Calculations on SrAlB₃O₇ [Cmme] with r2SCAN yield an aluminum 3p occupation number per atom of 0.7, a VBM-referenced center of mass of the occupied Al 3p partial DOS of -4.05 eV, a boron 2p occupation number per atom of 1.1, a VBM-referenced center of mass of the occupied B 2p partial DOS of -5.28 eV, an oxygen 2p occupation number per atom of 5.0 and a VBM-referenced center of mass of the occupied O 2p partial DOS of -2.95 eV. Calculations on Ti₄CuN₂ [Cmcm] with r2SCAN yield a titanium 3d occupation number per atom of 2.8, a centroid of the occupied Ti 3d PDOS (EF = 0) of -2.28 eV, a copper 3d occupation number per atom of 9.6, a centroid of the occupied Cu 3d PDOS (EF = 0) of -3.68 eV, a nitrogen 2p occupation number per atom of 4.2 and a centroid of the occupied N 2p PDOS (EF = 0) of -5.17 eV.